Calculated properties

| formula | space group | method | result |
|---|---|---|---|
| rhombohedral YPd<sub>4</sub>Ga<sub>2</sub>Al | R-3m, No. 166 | r2SCAN | intraband plasma frequency 5.78 eV; Fermi velocity v<sub>F</sub> (rms) 7.50 ×10⁵ m/s; bulk resistivity × electron mean free path 11.7 ×10⁻¹⁶ Ω m²; minimum plasma frequency 4.80 eV; largest intraband plasma frequency 6.22 eV; ρλ product along the best axis 9.99 ×10⁻¹⁶ Ω m² |
| tetragonal TiCoIr<sub>2</sub> | P4/mmm, No. 123 | r2SCAN | worst-axis ρ<sub>0λ</sub> 10.7 ×10⁻¹⁶ Ω m² |